First-principles data

r2SCAN on HSE06 geometries gives an iridium substitutional on hafnium in monoclinic HfO<sub>2</sub> (P2<sub>1</sub>/c) (charge -2, spin 1/2, about C1 symmetry, nucleus: Ir with 4 O at 1.93 to 2.08 Å and 1 Hf at 2.85 Å, part of the defect and with the most spin) (remark: transition-metal guests' couplings missed their lab check; this charge is never the stable one; the orbital term is left out, and may be large; the isotropic part lacks core polarization; in a test radical the isotropic part was over 25% off the all-electron value) an anisotropic ¹⁹³Ir hyperfine constant b (A∥ = a + 2b) of -18.9 MHz.
HSE06 predicts that the iridium interstitial in β-Si<sub>3</sub>N<sub>4</sub> (P6<sub>3</sub>/m) (charge +2, spin 1/2, about Ci symmetry, nucleus: Ir with 6 N at 2.26 to 2.54 Å, part of the defect and with the most spin) (remark: transition-metal guests' couplings missed their lab check; the orbital term is left out, and may be large; the isotropic part lacks core polarization; in a test radical the isotropic part was over 25% off the all-electron value) has an anisotropic ¹⁹³Ir hyperfine constant b (A∥ = a + 2b) of 16.2 MHz.
HSE06 gives an iridium substitutional on gallium in GaN (charge -1, spin 3/2, about C3v symmetry, nucleus: Ir with 4 N at 2.11 to 2.14 Å, part of the defect and with the most spin) (remark: transition-metal guests' couplings missed their lab check; the orbital term is left out, and may be large; the isotropic part lacks core polarization; in a test radical the isotropic part was over 25% off the all-electron value) an anisotropic ¹⁹³Ir hyperfine constant b (A∥ = a + 2b) of 1.22 MHz.
DD-PBE0 on HSE06 geometries predicts that an iridium substitutional on gallium in GaAs (charge 0, spin 1, about Cs symmetry, nucleus: Ir with 4 As at 2.38 to 2.41 Å, part of the defect and with the most spin) (remark: transition-metal guests' couplings missed their lab check; the ground state is unsure; the orbital term is left out, and may be large; the isotropic part lacks core polarization) has an anisotropic ¹⁹³Ir hyperfine constant b (A∥ = a + 2b) of -9.78 MHz.
DD-PBE0 on HSE06 geometries predicts that an iridium substitutional on aluminum in AlN (charge -2, spin 1, about C3v symmetry, nucleus: Ir with 4 N at 2.03 to 2.25 Å, part of the defect and with the most spin) (remark: transition-metal guests' couplings missed their lab check; the orbital term is left out, and may be large; the isotropic part lacks core polarization) has an anisotropic ¹⁹³Ir hyperfine constant b (A∥ = a + 2b) of -4.55 MHz.
HSE06 predicts that Ir on Ti's site in tetragonal SrTiO3 (I4/mcm) (charge +1, spin 1, about C1 symmetry, nucleus: Ir with 6 O at 1.88 to 1.98 Å, part of the defect and with the most spin) (remark: transition-metal guests' couplings missed their lab check; some of the distortion may be the host's own; the orbital term is left out, and may be large; the isotropic part lacks core polarization; in a test radical the isotropic part was over 25% off the all-electron value) has an anisotropic ¹⁹³Ir hyperfine constant b (A∥ = a + 2b) of 10.4 MHz.
HSE06 gives the iridium interstitial in sapphire (Al<sub>2</sub>O<sub>3</sub>) (charge -2, spin 1/2, about C1 symmetry, nucleus: Ir with 4 Al at 2.21 to 2.53 Å and 4 O at 2.28 to 2.51 Å, part of the defect and with the most spin) (remark: transition-metal guests' couplings missed their lab check; a lower, rearranged state exists; the orbital term is left out, and may be large; the isotropic part lacks core polarization; in a test radical the isotropic part was over 25% off the all-electron value) an anisotropic ¹⁹³Ir hyperfine constant b (A∥ = a + 2b) of 9.76 MHz.